## TaMo5 (space group #65), under 10 GPa
HSE06 hybrid DFT results
lowest q = 0 optical phonon frequency ν_opt (minus sign if imaginary): 172.3 cm-1

## cristobalite-type PNO (space group #24)
r2SCAN meta-GGA results
lowest q = 0 optical phonon frequency ν_opt (minus sign if imaginary): 229.1 cm-1
average ε_∞: 3.043
directionally averaged long-wavelength refractive index: 1.744

## HfTiNS (space group P63mc)
HSE06 hybrid DFT results
lowest q = 0 optical phonon frequency ν_opt (minus sign if imaginary): 86.97 cm-1

## TiPd7 (space group #139), +1.2% (100) biaxial strain
DFT (PBEsol) results
lowest q = 0 optical phonon frequency ν_opt (minus sign if imaginary): 101.7 cm-1

## ordered Na0.8K0.2I (space group #71)
PET-OMat-S (machine-learned potential) results
lowest q = 0 optical phonon frequency ν_opt (minus sign if imaginary): 27.98 cm-1

## RbScO2 (space group #194), -2% [1-100] uniaxial strain
DFT (PBEsol) results
lowest q = 0 optical phonon frequency ν_opt (minus sign if imaginary): 70.07 cm-1
average ε_∞: 4.130
directionally averaged long-wavelength refractive index: 2.032

## Sn2AsTe (space group #166)
DFT (PBEsol) results
lowest q = 0 optical phonon frequency ν_opt (minus sign if imaginary): 59.45 cm-1
phonon contribution to the basal-plane electrical resistivity at 300 K: 23.70 uOhm cm
e-ph resistivity at 300 K (I ∥ c): 30.75 uOhm cm
electron-phonon coupling constant λ: 0.996
electron MFP at 300 K: 4.179 nm

## L12 Fe3Ga, (001) plane strained biaxially by +2%, remaining dimensions unchanged
PET-OMat-S (machine-learned potential) results
lowest q = 0 optical phonon frequency ν_opt (minus sign if imaginary): 169.7 cm-1

## cubic InN, +1.6% (001) biaxial strain
PET-OMat-S+D3(BJ) (machine-learned potential) results
lowest q = 0 optical phonon frequency ν_opt (minus sign if imaginary): 431.7 cm-1

## LiInSnTe3Se (space group P1)
PBE0-1/3 results
lowest q = 0 optical phonon frequency ν_opt (minus sign if imaginary): 46.94 cm-1

## akimotoite (MgSiO3) (space group #148), +1.5% [0001] uniaxial strain
DFT (PBEsol) results
lowest q = 0 optical phonon frequency ν_opt (minus sign if imaginary): 271.7 cm-1
isotropic average of the lattice thermal conductivity tensor at 300 K: 21.52 W/mK
κ_ph(300 K) perpendicular to the c axis: 24.12 W/mK
lattice contribution to the c-axis thermal conductivity at 300 K: 16.33 W/mK
κ_l,avg (300 K, no isotope scattering): 21.90 W/mK
experimental value: unstrained MgSiO3 (enstatite, Pbca): thermal conductivity = 4.5 W/(m K) (298 K, average of literature measurements, mostly 20-35 C), thermal conductivity = 4.47 W/(m K) (293 K)

## NiAs-type AlP (space group P63/mmc)
DFT-LDA results
lowest q = 0 optical phonon frequency ν_opt (minus sign if imaginary): 189.2 cm-1

## Al2SiS (space group #122)
DFT (PBEsol) results
lowest q = 0 optical phonon frequency ν_opt (minus sign if imaginary): 108.9 cm-1
isotropic average of the lattice thermal conductivity tensor at 300 K: 20.71 W/mK
κ_ph(300 K) perpendicular to the c axis: 21.35 W/mK
lattice contribution to the c-axis thermal conductivity at 300 K: 19.43 W/mK
κ_l,avg (300 K, no isotope scattering): 20.84 W/mK

## Cs2SeI4 (space group #139), -2.4% (001) biaxial strain
r2SCAN meta-GGA results
lowest q = 0 optical phonon frequency ν_opt (minus sign if imaginary): 13.13 cm-1
average ε_∞: 3.754
directionally averaged long-wavelength refractive index: 1.938

## CdAgPt2In2 (space group P-4m2)
DFT (PBEsol) results
lowest q = 0 optical phonon frequency ν_opt (minus sign if imaginary): 61.59 cm-1

## Mg3Sc4Ru (space group #123)
SevenNet-l3i5 (machine-learned potential) results
lowest q = 0 optical phonon frequency ν_opt (minus sign if imaginary): 60.52 cm-1

## WNi3Ga2 (space group #123)
DFT (PBEsol) results
lowest q = 0 optical phonon frequency ν_opt (minus sign if imaginary): 94.43 cm-1

## MgScPt (space group #63)
r2SCAN meta-GGA results
lowest q = 0 optical phonon frequency ν_opt (minus sign if imaginary): 71.89 cm-1

## Ag2WSe4 (space group I-42m)
r²SCAN+rVV10 results
lowest q = 0 optical phonon frequency ν_opt (minus sign if imaginary): 42.15 cm-1

## PtRhAl2 (space group I4/mmm)
DFT (PBEsol) results
lowest q = 0 optical phonon frequency ν_opt (minus sign if imaginary): 56.58 cm-1

## In7N3As3Sb (space group #44)
PET-OMAD-S (machine-learned potential) results
lowest q = 0 optical phonon frequency ν_opt (minus sign if imaginary): 28.62 cm-1

## RuAl2 (space group #139), +1.5% [001] uniaxial strain
AM05+SOC results
lowest q = 0 optical phonon frequency ν_opt (minus sign if imaginary): 249.6 cm-1

## ordered GaSe0.5S0.5 (space group #156), +1% [1-100] uniaxial strain
r²SCAN+D3(BJ) results
lowest q = 0 optical phonon frequency ν_opt (minus sign if imaginary): 19.81 cm-1

## Na2Tl3Br5 (space group C2/m)
DFT (PBEsol) results
lowest q = 0 optical phonon frequency ν_opt (minus sign if imaginary): 29.42 cm-1
average ε_∞: 4.407
directionally averaged long-wavelength refractive index: 2.099